crystal	symmetry	system	method	theoretical band gap [eV]
MgPbHg2S4	Cm	on the lattice of MgCdHg2S4	HISS	1.27
trigonal ZrMo2SiC4	P3m1, #156	biaxial ε∥ = +1%, (10-10) plane	DFT-HSE06	0.00
orthorhombic YWO4	Cmmm, #65	biaxial ε∥ = -1%, (001) plane	DFT-HSE06	0.00
rhombohedral CdPb2As2	R-3m, #166	lattice parameters set to CdSn2As2 values	rVV10	0.00
tetragonal HfZr3P2	I4mm, #107	-	sX-LDA	0.00
hexagonal Mg3Rh2PdIn3	P-62m, #189	-	DFT-HSE06	0.00
tetragonal NiAuSn	I4/mmm, #139	uniaxial ε_[100] = +1.5%, ε⊥ = 0	rev-vdW-DF2	0.00
Cs3RbSe2	P-4m2	on the lattice of Cs3RbTe2	DFT-HSE06	2.22
monoclinic Cu2ZnGeTe3S	Cm, #8	under uniaxial strain of +3.6% in the [010] direction	DFT-HSE06	0.53
InGaAsSb	Pmm2	-4.5% uniaxial strain along [100]	SG4	0.00
tetragonal SrAgBi	I41md, #109	P = 4 GPa	WC	0.00
orthorhombic SrO2 (strontium peroxide)	Immm, #71	P = 2.5 GPa	DFT-r2SCAN	2.64
rhombohedral Na2PbSnCl6	R3, #146	uniaxial ε_[0001] = -3%, ε⊥ = 0	DFT-HSE06	4.31
orthorhombic RaAu2Br6	Immm, #71	lattice parameters set to RaAu2Cl6 values	DFT-HSE06	0.00
monoclinic Si7C	Pm, #6	lattice parameters set to Ge7C values	DFT (LDA)	0.00
tetragonal K2MgPbTe4	I-42m, #121	-	DFT-r2SCAN	0.38
rhombohedral ScAlN2	R-3m, #166	+3% biaxial strain in (0001), no Poisson relaxation	DFT-PBEsol	0.49
trigonal CaLaPd2As2	P-3m1, #164	under uniaxial strain of +1.2% in the [11-20] direction	HSE12s+SOC	0.00
orthorhombic BaScAgSe3	Cmcm, #63	lattice parameters set to BaYAgSe3 values	DFT-HSE06	1.90
BeZn2Te3	P3m1	at 1 GPa	QSGW	3.21
trigonal CuIn2SnBi	P3m1, #156	-	DFT-HSE06	0.00
cubic Ta3W5	Im-3m, #229	-	HISS	0.00
rhombohedral CsKS	R-3m, #166	-	DFT-HSE06	3.01
orthorhombic AlPt2In	Cmcm, #63	-	DFT-HSE06	0.00